Computed values

Formula	Case	Theory	Rise of the Co (at 12.77 fs) [Å]	Rise of the Co (at 23 fs) [Å]	Rise of the Co (at 36.3 fs) [Å]	Rise of the Co (at 48.68 fs) [Å]	Rise of the Co (at 65.88 fs) [Å]	Rise of the Co (at 86.93 fs) [Å]
uncovered Co(0001) substrate	recoil ejection of Co from the surface, 0.63 nm² cell at 0 K, one run after an energy transfer of 6.708 eV knocks the outermost Co outward along the normal, initially 9 Co–Co bonds to the surface	r2SCAN molecular dynamics	0.59	1.04	1.57	2.02	2.55	3.08